bixbyite indium(III) oxide [Ia-3, No. 206], complex of substitutional Zn on the In site and substitutional F on the O site, charge 0, on the In site with 6 O at 2.13 to 2.23 Å, atom: O with 1 Zn at 2.04 Å and 3 In at 2.16 to 2.20 Å, 2.0 Å from the defect
functional: r²SCAN ΔSCF
remark: such values missed their lab check
core-level O 1s binding-energy shift (relative to the perfect crystal): -0.29 eV
initial-state part of the O 1s shift (relative to the perfect crystal): -0.28 eV
final-state (screening) part of the O 1s shift (relative to the perfect crystal): -0.01 eV

amorphous InGaZnO_x (In/Ga/Zn molar ratio 1/1/2), O atom (neighbours Ga at 1.88 Å (which has 4 O), In at 2.06 Å (5 O), In at 2.19 Å (6 O)), non-defective cell, melt-quench realization 2
functional: r²SCAN ΔSCF
remark: not checked against measurements; a learned potential made the glass
core-level O 1s binding-energy shift (relative to its element's mean in the defect-free film): 0.14 eV

amorphous InGaZnO_x (In/Ga/Zn molar ratio 2/1/1), O atom (neighbours Zn at 1.98 Å (which has 5 O), In at 2.02 Å (5 O), In at 2.15 Å (6 O); 3.02 Å from the defect) at an O vacancy (charge 0; the missing O was bonded to 2 In and 1 Ga; nearest metals Ga at 1.6 Å, In at 1.9 Å, In at 2.6 Å, Zn at 2.7 Å and Zn at 2.9 Å)
functional: HSE06 ΔSCF on r²SCAN geometries
remark: not checked against measurements; a learned potential made the glass
core-level O 1s binding-energy shift (relative to its element's mean in the defect-free film): -0.43 eV

bare RuAl(110), O atom (in CO; bonded to C) of reacted tricarbonyl(2,3-dimethylbutadiene)ruthenium (split into C8H10O2Ru (on Al and Ru) and CO (on Ru)), coverage 1.00 per nm²
functional: r²SCAN ΔSCF on r²SCAN+rVV10 geometries
remark: not checked against measurements; other products may be lower
core-level O 1s binding-energy shift (relative to O bonded to C in gaseous Ru(dmbd)(CO)3, after adding the adsorbate-free surface's work function): -3.71 eV
initial-state part of the O 1s shift (relative to O bonded to C in gaseous Ru(dmbd)(CO)3, after adding the adsorbate-free surface's work function): -0.69 eV
final-state (screening) part of the O 1s shift (relative to O bonded to C in gaseous Ru(dmbd)(CO)3, after adding the adsorbate-free surface's work function): -3.02 eV

amorphous SiO2 with 4.1 Si-CH3 per nm², O atom (in C11H20O2; bonded to H and C; donating an H bond to O) of reacted 2,2,6,6-tetramethyl-3,5-heptanedione (enol) (turned into C12H23O2 (with CH3 from the slab, on Si)), coverage 0.34 per nm²
functional: HSE06 ΔSCF on r²SCAN+rVV10 geometries
remark: not checked against measurements; one small patch, and a learned potential made the glass; other products may be lower
core-level O 1s binding-energy shift (relative to O bonded to H and C in gaseous Hthd): -1.00 eV

amorphous Ga-Zn-O with Ga:Zn = 1:5, O atom (neighbours Ga at 1.88 Å (which has 4 O), Zn at 1.98 Å (4 O), Zn at 2.01 Å (5 O); 2.98 Å from the defect) at an O vacancy holding one H (charge +1; as H on metal; the missing O was bonded to 2 Ga and 1 Zn; nearest metals Ga at 1.7 Å, Zn at 1.8 Å, Ga at 3.0 Å, Zn at 3.5 Å and Zn at 3.5 Å)
functional: LAK ΔSCF on r²SCAN geometries
remark: not checked against measurements; a learned potential made the glass; includes a lasting rearrangement of the glass; without the cell's charged background, about 0.2 eV higher per unit of positive charge
core-level O 1s binding-energy shift (relative to its element's mean in the defect-free film): -0.51 eV

amorphous InGaZnO4 of low density (4.75 g/cm³), O atom (neighbours Ga at 1.92 Å (which has 5 O), In at 2.08 Å (4 O), In at 2.10 Å (4 O); 2.61 Å from the defect) at interstitial H (charge -1; as H on metal; nearest metals Zn at 1.6 Å, In at 2.1 Å, Zn at 2.1 Å, Ga at 3.0 Å and In at 3.2 Å)
functional: LAK ΔSCF on r²SCAN geometries
remark: not checked against measurements; a learned potential made the glass; usually not the lowest form at this charge; without the cell's charged background, about 0.2 eV higher per unit of positive charge
core-level O 1s binding-energy shift (relative to its element's mean in the defect-free film): -0.33 eV

Al₂O₃ on the cation-terminated (001) face of In₀.₅Ga₀.₅As, O atom (bonded to 3 Al at 1.77 to 1.92 Å; 5.5 Å from the defect's centre; 5.2 Å into the amorphous Al2O3 from the interface) at an O vacancy (charge 0; 5.8 Å into the amorphous Al2O3 from the interface) in a stack
functional: r²SCAN ΔSCF on HSE06 geometries
remark: atoms' shifts narrowly missed their lab check; one small model of the interface; the alloy is an ordered stand-in; not converged with the cell's size
core-level O 1s binding-energy shift (relative to the same atom without the defect): 0.23 eV

amorphous In-Ga-Zn oxide (In:Ga:Zn = 4:2:3), O atom (neighbours Zn at 1.88 Å (which has 4 O), In at 2.05 Å (4 O), In at 2.17 Å (6 O); 2.76 Å from the defect) at interstitial H (charge -1; as H on metal; nearest metals In at 2.0 Å, In at 2.0 Å, In at 2.3 Å, Zn at 3.0 Å and Zn at 3.0 Å)
functional: LAK ΔSCF on r²SCAN geometries
remark: not checked against measurements; a learned potential made the glass; usually not the lowest form at this charge; includes a lasting rearrangement of the glass; without the cell's charged background, about 0.2 eV higher per unit of positive charge
core-level O 1s binding-energy shift (relative to its element's mean in the defect-free film): -0.83 eV

magnesium oxide, complex of H in an interstitial position and substitutional Al on the Mg site, charge 0, atom: O with 1 Al at 1.79 Å and 4 Mg at 2.00 to 2.26 Å, 1.8 Å from the defect
functional: HSE06 ΔSCF on r²SCAN geometries
remark: such values missed their lab check
core-level O 1s binding-energy shift (relative to the perfect crystal): -0.60 eV

pristine Co(0001), O atom (in C8H10O2Ru; bonded to C, and to Co of the surface; one of 2 alike) of the adsorbed product of the step Ru(dmbd)(CO)3 → Ru(dmbd)(CO)2* + CO* (dmbd = 2,3-dimethylbutadiene), surface coverage 1.19 nm⁻²
functional: PBEsol ΔSCF on r²SCAN+rVV10 geometries
remark: not checked against measurements; the product may have lower forms
core-level O 1s binding-energy shift (relative to O bonded to C in gaseous Ru(dmbd)(CO)3, after adding the adsorbate-free surface's work function): -3.11 eV

corundum (aluminum oxide), Ir in an interstitial position, charge -1, atom: O with 3 Al at 1.82 to 2.01 Å, 1 Ir at 1.99 Å and 2 O at 2.17 to 2.32 Å, part of the defect
functional: r²SCAN ΔSCF
remark: such values missed their lab check
core-level O 1s binding-energy shift (relative to the perfect crystal): -1.60 eV
initial-state part of the O 1s shift (relative to the perfect crystal): -1.09 eV
final-state (screening) part of the O 1s shift (relative to the perfect crystal): -0.51 eV

HfO₂/SiO₂ gate stack on Si₀.₇₅Ge₀.₂₅(001) biaxially strained to Si, O atom (bonded to 2 Si at 1.61 to 1.62 Å with an angle of 137°; 4.0 Å from the defect's centre; 2.1 Å into the amorphous SiO2 from the SiO2/HfO2 interface nearest the channel's upper face) at interstitial H (charge -1; 2.2 Å into the amorphous SiO2 from the Si0.75Ge0.25/SiO2 interface at the channel's upper face) in a stack
functional: r²SCAN ΔSCF on HSE06 geometries
remark: atoms' shifts narrowly missed their lab check; one small model of the interface; the alloy is an ordered stand-in; includes a wider rearrangement of the stack; atoms move off their sites
core-level O 1s binding-energy shift (relative to the same atom without the defect): -0.11 eV

a-HfO₂ with Ru(0001) top and bottom electrodes, O atom (bonded to 4 Hf at 2.05 to 2.69 Å; 2.1 Å from the defect's centre; 3.4 Å into the amorphous HfO2 from the electrode's outer plane) at an O vacancy (2.2 Å into the amorphous HfO2 from the electrode's outer plane) in a stack
functional: r²SCAN ΔSCF
remark: atoms' shifts narrowly missed their lab check; one small model of the interface; the stack has a lower, rebuilt form; includes a wider rearrangement of the stack; the shift's zero is unsure by a few tenths of an eV
core-level O 1s binding-energy shift (relative to the mean line 3 to 5.5 Å from the metal in the amorphous HfO2 without the defect): -0.05 eV

SiO₂ on (111)-oriented Si, O atom (bonded to 2 Si at 1.59 to 1.78 Å with an angle of 120°; 2.3 Å from the defect's centre; 5.8 Å into the amorphous SiO2 from the interface) at interstitial H (charge -1; 6.0 Å into the amorphous SiO2 from the interface) in a stack
functional: r²SCAN ΔSCF on HSE06 geometries
remark: atoms' shifts narrowly missed their lab check; one small model of the interface
core-level O 1s binding-energy shift (relative to the mean line inside the amorphous SiO2 without the defect): -2.51 eV

amorphous In-Zn-O with In:Zn = 1:3, O atom (neighbours Zn at 2.02 Å (which has 3 O), Zn at 2.10 Å (4 O), Zn at 2.11 Å (5 O), In at 2.17 Å (5 O); 2.53 Å from the defect) at an O vacancy holding two H (charge 0; as two H on metals; the missing O was bonded to 1 In and 3 Zn; nearest metals Zn at 2.1 Å, Zn at 2.1 Å, Zn at 2.3 Å, In at 2.3 Å and Zn at 3.2 Å)
functional: HSE06 ΔSCF on r²SCAN geometries
remark: not checked against measurements; a learned potential made the glass
core-level O 1s binding-energy shift (relative to its element's mean in the defect-free film): -0.42 eV

amorphous InGaZnO_x (In/Ga/Zn molar ratio 2/1/2), O atom (neighbours In at 2.08 Å (which has 5 O), In at 2.11 Å (5 O), In at 2.11 Å (6 O)), non-defective cell, melt-quench realization 2
functional: LAK ΔSCF on r²SCAN geometries
remark: not checked against measurements; a learned potential made the glass
core-level O 1s binding-energy shift (relative to its element's mean in the defect-free film): -0.62 eV

amorphous HfO2 on amorphous InGaZnO4, O atom (bonded to 3 Hf at 2.09 to 2.11 Å; 2.2 Å into the amorphous HfO2 from the interface) in a stack
functional: HSE06 ΔSCF
remark: atoms' shifts narrowly missed their lab check; one small model of the interface; the band offset between the layers probably has the wrong sign
core-level O 1s binding-energy shift (relative to the mean line inside the amorphous InGaZnO4): -0.90 eV

HfO₂ on (001)-oriented Si, O atom (bonded to 3 Hf at 2.04 to 2.12 Å; 2.7 Å from the defect's centre; 5.1 Å into the amorphous HfO2 from the interface) at an O vacancy (charge +2; 4.2 Å into the amorphous HfO2 from the interface) in a stack
functional: HSE06 ΔSCF
remark: atoms' shifts narrowly missed their lab check; one small model of the interface; includes a wider rearrangement of the stack; atoms move off their sites; the defect has rebonded away from its first site; not converged with the cell's size
core-level O 1s binding-energy shift (relative to the mean line inside the amorphous HfO2 without the defect): 0.76 eV

β-gallium(III) oxide, complex of substitutional N on the O site and substitutional C on the O site, charge +3, on the O site with 3 Ga at 1.84 to 1.94 Å, atom: O with 1 C at 1.38 Å and 2 Ga at 2.05 Å, 1.4 Å from the defect
functional: PBEsol ΔSCF on r²SCAN geometries
remark: such values missed their lab check
core-level O 1s binding-energy shift (relative to the same site in the perfect crystal): 2.77 eV
core-level O 1s binding-energy shift (relative to the mean over O's sites in the perfect crystal): 2.55 eV

amorphous In-Ga-Zn oxide (In:Ga:Zn = 3:2:1), O atom (of a hydroxyl; neighbours Zn at 2.06 Å (which has 5 O), Ga at 2.11 Å (5 O), In at 2.49 Å (6 O); H at 0.970 Å; 0.97 Å from the defect) at interstitial H (charge -1; as a hydroxyl; nearest metals Zn at 2.5 Å, Ga at 2.5 Å, In at 2.7 Å, In at 2.8 Å and Ga at 3.0 Å)
functional: LAK ΔSCF on r²SCAN geometries
remark: a learned potential made the glass; metals trap two of the electrons, and in HSE06 such forms are almost never as stable as charge +1; without the cell's charged background, about 0.2 eV higher per unit of positive charge
core-level O 1s binding-energy shift (relative to its element's mean in the defect-free film): 0.79 eV

ZrO₂/SiO₂/(001) Si heterostructure, O atom (bonded to 2 Si at 1.64 Å with an angle of 164°; 2.4 Å into the amorphous SiO2 from the Si/SiO2 interface at the channel's upper face) in a stack
functional: r²SCAN ΔSCF on HSE06 geometries
remark: atoms' shifts narrowly missed their lab check; one small model of the interface
core-level O 1s binding-energy shift (relative to the mean line inside the amorphous SiO2 on the channel's upper face): 0.11 eV

amorphous In-Zn-O with In:Zn = 1:5, O atom (neighbours Zn at 1.93 Å (which has 4 O), Zn at 1.95 Å (3 O), In at 2.01 Å (5 O); 2.89 Å from the defect) at an O vacancy holding one H (charge +1; as H on metal; the missing O was bonded to 4 Zn; nearest metals Zn at 1.8 Å, Zn at 1.8 Å, Zn at 2.4 Å, Zn at 2.9 Å and Zn at 3.1 Å)
functional: LAK ΔSCF on r²SCAN geometries
remark: not checked against measurements; a learned potential made the glass; without the cell's charged background, about 0.2 eV higher per unit of positive charge
core-level O 1s binding-energy shift (relative to its element's mean in the defect-free film): -0.84 eV

pristine Ir(111), O atom (bonded to C, and to Ir of the surface; accepting an H bond from O) of intact adsorbed acetylacetone (enol), surface coverage 0.98 nm⁻²
functional: RPBE ΔSCF on r²SCAN+rVV10 geometries
remark: not checked against measurements
core-level O 1s binding-energy shift (relative to O bonded to C in gaseous Hacac, after adding the adsorbate-free surface's work function): -1.38 eV

SiO₂ (nitrided) on SiC (4H polytype, polar planes), O atom (bonded to 2 Si at 1.64 to 1.67 Å with an angle of 122°; 4.5 Å from the defect's centre; 0.9 Å into the amorphous SiO2 from the interface at the Si face (0001) of 4H-SiC) at an O vacancy (charge 0; 3.0 Å into the amorphous SiO2 from the interface at the Si face (0001) of 4H-SiC) in a stack
functional: PBEsol ΔSCF on HSE06 geometries
remark: atoms' shifts narrowly missed their lab check; one small model of the interface
core-level O 1s binding-energy shift (relative to the same atom without the defect): -0.03 eV
initial-state part of the O 1s shift (relative to the same atom without the defect): -0.04 eV
final-state (screening) part of the O 1s shift (relative to the same atom without the defect): 0.01 eV

amorphous InGaZnO_x (In/Ga/Zn molar ratio 1/1/4), O atom (neighbours Ga at 1.85 Å (which has 4 O), Ga at 1.88 Å (3 O), Zn at 2.01 Å (5 O); 2.78 Å from the defect) at an O vacancy (charge 0; the missing O was bonded to 1 In, 1 Ga and 1 Zn; nearest metals Ga at 1.4 Å, In at 1.8 Å, Zn at 2.5 Å, In at 3.5 Å and In at 3.5 Å)
functional: LAK ΔSCF on r²SCAN geometries
remark: not checked against measurements; a learned potential made the glass
core-level O 1s binding-energy shift (relative to its element's mean in the defect-free film): -0.25 eV

amorphous HfO2 on amorphous SiO2, O atom (bonded to 1 H at 0.98 Å and 2 Si at 1.77 to 1.78 Å; bonded to the added H; 5.8 Å into the amorphous SiO2 from the interface) at interstitial H (charge +1; 5.7 Å into the amorphous SiO2 from the interface) in a stack
functional: PBEsol ΔSCF on HSE06 geometries
remark: atoms' shifts narrowly missed their lab check; one small model of the interface
core-level O 1s binding-energy shift (relative to the same atom without the defect): 3.50 eV
initial-state part of the O 1s shift (relative to the same atom without the defect): 3.36 eV
final-state (screening) part of the O 1s shift (relative to the same atom without the defect): 0.14 eV

amorphous In-Ga-Zn oxide (In:Ga:Zn = 3:1:1), O atom (of a hydroxyl; neighbours Zn at 1.95 Å (which has 4 O), Zn at 2.03 Å (4 O), In at 2.18 Å (5 O); H at 0.969 Å; 0.97 Å from the defect) at interstitial H (charge -1; as a hydroxyl; nearest metals Zn at 2.3 Å, Zn at 2.5 Å, In at 2.5 Å, In at 2.8 Å and Ga at 3.0 Å)
functional: HSE06 ΔSCF on r²SCAN geometries
remark: a learned potential made the glass; metals trap two of the electrons, and in HSE06 such forms are almost never as stable as charge +1; includes a lasting rearrangement of the glass; without the cell's charged background, about 0.2 eV higher per unit of positive charge
core-level O 1s binding-energy shift (relative to its element's mean in the defect-free film): 1.76 eV

Al₂O₃-covered Al₀.₂₅Ga₀.₇₅N(0001), O atom (bonded to 3 Al at 1.73 to 1.89 Å; 2.7 Å from the defect's centre; 5.2 Å into the amorphous Al2O3 from the interface at the Ga face (0001) of Al0.25Ga0.75N) at an O vacancy (charge +2; 3.2 Å into the amorphous Al2O3 from the interface at the N face (000-1) of Al0.25Ga0.75N) in a stack
functional: PBEsol ΔSCF on HSE06 geometries
remark: atoms' shifts narrowly missed their lab check; one small model of the interface; the glass has partly ordered; includes a wider rearrangement of the stack; atoms move off their sites
core-level O 1s binding-energy shift (relative to the same atom without the defect): 1.28 eV
initial-state part of the O 1s shift (relative to the same atom without the defect): 1.32 eV
final-state (screening) part of the O 1s shift (relative to the same atom without the defect): -0.04 eV

amorphous In-Ga-Zn oxide (In:Ga:Zn = 1:3:2), O atom (neighbours Ga at 1.88 Å (which has 5 O), In at 2.10 Å (5 O), In at 2.18 Å (6 O)), defect-free, quenched sample 3
functional: LAK ΔSCF on r²SCAN geometries
remark: not checked against measurements; a learned potential made the glass
core-level O 1s binding-energy shift (relative to its element's mean in the defect-free film): -0.13 eV

orthorhombic Hf₀.₅Zr₀.₅O₂(100) slab supported on non-crystalline SiO₂, O atom (bonded to 2 Hf at 2.09 to 2.10 Å and 1 Zr at 2.21 Å; 0.3 Å from the defect's centre; 5.5 Å into the orthorhombic Hf0.5Zr0.5O2 from the interface) at an O vacancy (charge +2; 5.7 Å into the orthorhombic Hf0.5Zr0.5O2 from the interface) in a stack
functional: r²SCAN ΔSCF on HSE06 geometries
remark: atoms' shifts narrowly missed their lab check; one small model of the interface; the alloy is an ordered stand-in; atoms move off their sites; the defect has rebonded away from its first site
core-level O 1s binding-energy shift (relative to the mean line inside the orthorhombic Hf0.5Zr0.5O2 without the defect): 0.48 eV

amorphous Ga-Zn-O with Ga:Zn = 5:1, O atom (neighbours Ga at 1.82 Å (which has 5 O), Zn at 1.89 Å (4 O), Zn at 1.99 Å (3 O); 2.48 Å from the defect) at an O vacancy (charge 0; the missing O was bonded to 2 Ga and 2 Zn; nearest metals Zn at 1.6 Å, Ga at 1.6 Å, Zn at 2.2 Å, Ga at 2.3 Å and Ga at 3.2 Å)
functional: HSE06 ΔSCF on r²SCAN geometries
remark: not checked against measurements; a learned potential made the glass
core-level O 1s binding-energy shift (relative to its element's mean in the defect-free film): -1.43 eV